Compound & Space group & Case & Theory & Remark & Result \\
\hline
wurtzite AlN & P6$_3$mc & Mo dopant on an Al site (Mo$_{Al}$), charge +1, 2 unpaired electrons & HSE06 & - & d(Mo–N) for the 3 closest N atoms 1.96 Å; Mo–N bond-stretching force constant (3 nearest N neighbours) 14.0 eV/Å²; Mo–N distance (4th nearest N atom) 2.05 Å; spring constant along the line from molybdenum to the 4th closest nitrogen atom 8.7 eV/Å² \\
BN & F$\bar{4}$3m & Mo dopant on a B site (Mo$_{B}$), charge +1, 2 unpaired electrons & HSE06 & from a small supercell, whose images affect the defect strongly & d(Mo–N) for the 4 closest N atoms 1.85 Å; Mo–N bond-stretching force constant (4 nearest N neighbours) 27.8 eV/Å² \\